Q: What does r²SCAN+rVV10 give for Cs1 K1 S1 Se2 Si1 (space group #12)?
A: The hole mass (along b) is 3.1 m_e, the hole mass (at 12° from the normal to the bc plane) is 3.3 m_e and the hole mass (at 12° from c) is 5.6 m_e.

Q: What does r²SCAN+rVV10 give for C$_{4}$H$_{12}$N$_{2}$O$_{13}$Si$_{6}$ (space group #15)?
A: The hole mass (along b) is 6.7 m_e and the hole mass (at 6° from a) is 14 m_e.